* HfZrO4 [Pc], La on Hf's site next to a vacancy of O, polar orthorhombic phase, Hf and Zr in alternate (001) planes, charge -3, on the O site with 2 Hf at 2.04 to 2.13 Å and 1 Zr at 2.17 Å: r2SCAN (remark: such values missed their lab check, which had only other elements) initial-state shift in Zr 3d core-electron binding energy (ΔCEBE) from its perfect-crystal value, for a single atom 2.7 Å from the defect center -1.24 eV, initial-state shift in Zr 3d core-electron binding energy (ΔCEBE) from its perfect-crystal value, for a single atom 3.2 Å from the defect center -0.89 eV, initial-state shift in Zr 3d core-electron binding energy (ΔCEBE) from its perfect-crystal value, for a single atom 3.3 Å from the defect center -0.95 eV
* reaction of H$_2$O$_2$ with SiCl(OH)$_2$(NHSiH$_3$) in water to give SiH$_3$(NH$_2$) and SiCl(OH)$_2$(OOH), undissociated molecules at 1 mol/L in pure water, no explicit solvent: DLPNO-CCSD(T)/CBS//B3LYP-D4 plus ωB97M-V/SMD solvation (remark: checked against only a few measurements) Gibbs free energy change for the reaction at 25 °C -5.3 kJ mol⁻¹
* bare Mo(110) surface, C atom (bonded to 3 C, and to Mo of the surface) of intact adsorbed Pt(MeCp)Me3, coverage 0.89 per nm²: r2SCAN+rVV10 (remark: partly dissociated, with a bond stretched by over 18%) C-C bond length (min) 1.44 Å, maximum C–C bond length 1.50 Å, length of the C-Mo bond to the substrate 2.67 Å, height h above the top non-H atom of the adsorbate-free slab 2.3 Å
* α-cristobalite SiO2(101) with 4.9 single silanols per nm², reaction O-H* + Ge(OMe)4 → O-Ge(OMe)3* + MeOH (first ligand exchange), 1.63 nm² cell: r2SCAN+rVV10 position of the slab's highest filled level on the vacuum scale prior to the reaction step -8.31 eV, vacuum-referenced LUMO level of the slab prior to the reaction -1.60 eV, change in the slab's outward dipole per supercell on going from the initial surface to the saddle point 0.62 e Å
* Fe_B defect in a freestanding h-BN monolayer: HSE06 (remark: depends on the cell's size; a hybrid suits the metal reservoir poorly; not checked against measurements) defect formation energy (DFE) at q = 0 vs. Fe(bcc) and B(α) 5.66 eV
* non-crystalline In–Ga–Zn oxide with [In]:[Ga]:[Zn] = 1:3:2, O atom (bonded to 2 Ga and 1 Zn; 3.24 Å from the defect) at interstitial H (charge +1; as a hydroxyl; nearest metals Zn at 2.2 Å, Zn at 2.4 Å, In at 2.6 Å, Zn at 2.6 Å and Ga at 2.9 Å): r2SCAN (remark: such values missed their lab check; a learned potential made the glass) electric quadrupole coupling constant C_Q of the O-17 nucleus 5.00 MHz, quadrupolar asymmetry 0.89
* otherwise H-covered GaN(000-1), reaction C2H5* + H* → C2H6(g) (recombinative desorption) at two neighbouring top atoms (N-C2H5 and N-H), H on three top atoms in four, 1.05 nm² cell: rev-vdW-DF2//r2SCAN+rVV10 (remark: r2SCAN+rVV10 missed its lab check on barriers; a spin crossing wasn't calculated) maximum uphill energy along the full pathway through desorption, from any state to any later one 3.92 eV
* antiparallel bilayer of CdI2-type ZnBr2 on ZrSe2 sliding from AbC AcB to AbC BaC stacking, sites lettered from the bottom, anions in capitals, strained to a common lattice: r2SCAN+rVV10 (remark: not checked against measurements; rough, as the fitted sliding curve is poor; the shear stress is rough) interlayer shear strength τ$_s$ out of AbC AcB stacking 300 MPa
* a-HfO$_2$ with 6.7 surface OH sites per nm², band of the bend of OH bonded to two Hf (the 4th highest in wavenumber of 4 such; one mode per cell) at the reacting site after the step O-H* + MoO2Cl2 → O-MoO2Cl* + HCl, 1.2 nm² cell: r2SCAN+rVV10 (remark: one small patch, and a learned potential made the glass; the product may have lower forms) weight of the assigned motion in the band 73 %
* gallium phosphide [F$\bar{4}$3m], Li_i at the 30° P-core Shockley partial, Burgers vector 1/6⟨112⟩, line along ⟨110⟩, glide plane (111), core structure: glide set, with its core atoms paired along the line, one defect per 15.4 Å of line: HSE06 on r2SCAN geometries (remark: the same calculation in r2SCAN missed its lab check in Si; includes the potential of a charged line, which depends on the cell) defect–dislocation binding energy at midgap E$_F$, q = -1 at the core and q = +1 in the bulk, positive for attraction 0.69 eV, defect–dislocation interaction energy at defect charge q = +1, with attraction counted as positive -0.05 eV
* wurtzite AlN [P63mc], Be on Al's site next to Sc on Al's site, charge -1: r2SCAN 2-atom average of the Al net atomic charge (Bader) at 4.0 Å from the defect center 2.40 e, net Bader charge of one aluminum atom located 4.3 Å from the centre of the defect 2.39 e
* HfO$_2$/SiO$_2$ gate stack on Si(110), O atom (bonded to 1 Si at 1.64 Å and 2 Hf at 2.14 to 2.20 Å; 2.4 Å from the defect's centre; 0.6 Å into the amorphous SiO2 from the SiO2/HfO2 interface nearest the channel's upper face) at an O vacancy (charge 0; 1.5 Å into the amorphous HfO2 from the SiO2/HfO2 interface nearest the channel's upper face) in a stack: PBEsol ΔSCF on HSE06 geometries (remark: atoms' shifts narrowly missed their lab check; one small model of the interface) O 1s BE shift vs. the same atom without the defect 0.31 eV, initial-state contribution to the O 1s core-level shift relative to the same atom without the defect 0.41 eV, final-state term of ΔE$_B$(O 1s) relative to the same atom in the defect-free model -0.10 eV
* cubic yttrium oxide [Ia$\bar{3}$], V$_{\mathrm{Y}}$–Si$_{\mathrm{Y}}$, in its lowest form at each charge: HSE06 (remark: not checked against measurements) V$_{rel}$ (q = -2, E$_F$ = VBM) -2.5 Å3, relaxation volume (charge state -2, electron reservoir at the CBM) -11.8 Å3, (dE_f/dε_∥)_min over orientations, (001) biaxial strain, tension positive, q = -2, E$_F$ = E$_{VBM}$ -82 meV/%, maximum dE_f/dε over defect orientations for biaxial tensile strain in the (001) plane, q = -2, E$_F$ at the VBM 92 meV/%, lowest slope of formation energy vs. tensile strain among defect orientations, uniaxial stress along [110], charge -2, Fermi level at the valence band maximum -39 meV/%, max ∂E$_{form}$/∂ε for [110] uniaxial stress, tension positive, maximum taken over orientations, charge state q = -2, ε$_F$ = VBM 49 meV/%
* alpha-Al2O3 [R-3c], Si on Al's site next to Zn on Al's site, charge -1, spin 1/2, about C1 symmetry, nucleus: Si with 3 O at 1.68 to 1.74 Å, part of the defect and with the most spin: r2SCAN on HSE06 geometries (remark: this charge is never the stable one; the isotropic part lacks core polarization) Si-29 contact hyperfine constant -2459 MHz, ²⁹Si anisotropic HFCC A$_{aniso}$ (A∥ = A$_{iso}$ + 2A_aniso) -47.2 MHz
* single Si adatom on the Ir(110) surface: transition-state theory on RPBE with PBEsol's prefactor (remark: the same calculation in r2SCAN+rVV10 missed its lab check on barriers) Γ$_{hop}$ per path in the second easiest direction at 25 °C 7e-05 s⁻¹, Γ$_{hop}$ per path in the second easiest direction at 100 °C 0.15 s⁻¹, Γ$_{hop}$ per path in the second easiest direction at 250 °C 950 s⁻¹, Γ$_{hop}$ per path in the second easiest direction at 400 °C 120000 s⁻¹
* monoclinic zirconia [P2$_1$/c], F$_{\mathrm{i}}$–Ti$_{\mathrm{Zr}}$, charge -2, spin 1/2, about C1 symmetry, nucleus: Zr with 7 O at 2.03 to 2.33 Å, 3.74 Å from the atom with the most spin: r2SCAN on HSE06 geometries net spin within the atom's Voronoi cell 0.008 electrons